According to HSE06 hybrid DFT, N substituting for O (NO) in monoclinic hafnium oxide (space group P2<sub>1</sub>/c, monoclinic) (charge 0, spin 1/2, on the O site with 3 Hf at a mean 2.08 Å, about C1 symmetry, nucleus: Hf with 6 O at 2.04 to 2.23 Å and 1 N at 2.10 Å, 2.1 Å from the atom with the most spin) (remark: this charge is never the stable one; the isotropic part lacks core polarization) has a principal ¹⁷⁷Hf hyperfine value (smallest in size) of -22.3 MHz, a principal ¹⁷⁷Hf hyperfine value (middle in size) of -24.1 MHz and a principal ¹⁷⁷Hf hyperfine value (largest in size) of -25.8 MHz.